According to vdW-DF-cx, Sn3TiS8 [R-3m] has a computed largest Eg near the Fermi energy of 0.550 eV and a computed gap between the highest occupied and lowest unoccupied levels of 0.550 eV.
According to PBE+D3(BJ), Se-site I in TiHfSe2Te2 [P2/m] (1 in 8) has an average DOS within approximately ±0.4 eV of the Fermi level of 0.368 states/eV per atom.
According to GGA-PBE, PbAu2BaO4 (010) [C2/m] (3.8 Å film) has a mean nearest-neighbour distance of 2.086 Å, an extent of the slab's atomic coordinates along the surface normal of 2.312 Å and a closest atom–atom distance of 1.992 Å.
At the HSE06@PBE level, the (010) surface of Ta2O5 [Cmmm] (6.5 Å film) shows an ionisation energy of 6.82 eV.
According to GGA-PBE, a neutral Ca vacancy in CaGa2 [P63/mmc] (24-atom cell) has a mean outward relaxation of the nearest neighbours around the defect of -0.077 Å and a maximum host-atom displacement of 0.154 Å.
At the GGA-PBE level, Pd2CdHg3Al2 [Pm] (remark: doubtful: it includes the strain energy of another functional's geometry) shows an energy of mixing ΔE_mix (reference states: PdCd2Al and PdHg2Al, both in space group Pm) of -10.89 meV atom⁻¹.
At the GGA-PBEsol level, the (100) surface of PdSeS [Pca21] (11.7 Å film) shows a work function Φ of 4.65 eV.
At the GGA-PBE level, ordered In0.75Al0.25Te [Cmcm] shows a volume of 33.3 Å³ per atom.